First-principles data

NaYAsBr (R3m)
functional: DFT-PBE
calculated minimum direct energy gap: 2.252 eV

Si2GeN4 (P1), +1% uniaxial strain parallel to [010]
functional: DFT-PBEsol
calculated minimum direct energy gap: 3.661 eV